DFT results

Calculations on the band of the O-H stretch of weakly hydrogen-bonded OH bonded to Si (the 3rd highest in wavenumber of 3 such; one mode per cell) at the reacting site after the step O-H* + HfCp2Cl2 → O-Hf(C5H5)2Cl* + HCl on α-cristobalite SiO₂(101) slab bearing 4.9 single silanols (≡Si-OH) per square nanometer of surface (lateral cell size 1.6 nm²) with PBEsol (remark: not checked against measurements; the product may have lower forms) yield an IR intensity per cell with the field normal to the surface of 130 km/mol.